{"formula": "intermetallic CuAl2", "sg": "I4/mcm", "case": "isolated 1.98 nm thick (110) slab, 19 atomic layers, both faces Al-terminated and cut 0.77 Å above the next Cu layer, 300 K, current along [001]", "xc": "r2SCAN", "remark": "not checked against measurements", "ballistic Landauer conductance per unit width at μ − E_F = -0.2 eV [G₀/nm]": 23.6, "ballistic Landauer conductance per unit width at μ − E_F = -0.1 eV [G₀/nm]": 24.7, "ballistic Landauer conductance per unit width at μ − E_F = +0.1 eV [G₀/nm]": 26.0, "ballistic Landauer conductance per unit width at μ − E_F = +0.2 eV [G₀/nm]": 25.3}
{"formula": "Ge-O bond breaking by H2O2(aq), without O-O scission, in GeO2 modeled as a GeCl3-OGeH3 cluster", "case": "3 further explicit waters, etchant at 1 mol/L, associative path", "xc": "ωB97M-V/SMD//B3LYP-D4", "remark": "this method missed its lab check", "third-intermediate (adduct) electronic energy relative to the reactants at infinite separation [kJ/mol]": -35.8, "electronic energy of the fourth transition state relative to the separated reactants (Ge-O forms) [kJ/mol]": -26.5, "ΔE_elec of adduct IM4 relative to the isolated reactants [kJ/mol]": -37.1, "electronic energy of the fifth transition state relative to the separated reactants (H transfer) [kJ/mol]": -9.2, "electronic energy of the fifth intermediate (adduct) relative to the separated reactants [kJ/mol]": -14.8, "electronic energy of the sixth transition state relative to the separated reactants (H transfer) [kJ/mol]": -14.9}